First-principles data

| Compound | System | Method | Remark | Quadrupole coupling C_Q of ¹⁷O [MHz] |
|---|---|---|---|---|
| low-density a-InGaZnO₄ (ρ = 5.53 g/cm³) | O atom (bonded to 1 In and 3 Zn; 3.95 Å from the defect) at interstitial H (charge -1; as a hydroxyl; nearest metals Zn at 2.4 Å, Zn at 2.4 Å, Ga at 2.5 Å, In at 2.9 Å and Ga at 2.9 Å) | LAK on r²SCAN geometries | such values missed their lab check; a learned potential made the glass; metals trap two of the electrons, and in HSE06 such forms are almost never as stable as charge +1; includes a lasting rearrangement of the glass; the sign means little, as η is near 1 | 2.20 |